Task: estimate the OFR2 result for AuZn5 [Cmmm].
Answer: V/N 14.4 A^3/atom

Q: What does GGA-PBEsol give for Co2CrGaO6 [R3] (-1.6% (0001) biaxial strain)?
A: The V/N is 8.8 A^3/atom.

Q: What does r²SCAN give for Hf4Mo [R-3m]?
A: The V/N is 20.6 A^3/atom.

Task: estimate the r²SCAN result for Au4Ag3CdIn [P-1] (P-1-ordered, unlike-pair fraction 100%).
Answer: V/N 18.1 A^3/atom